DFT results

Calculations on Li2NiAl8 in P4/mmm with DFT-r2SCAN yield an imaginary part of the interband dielectric function at 3 eV of 17 and an imaginary part of the interband dielectric function at 5 eV of 3.9.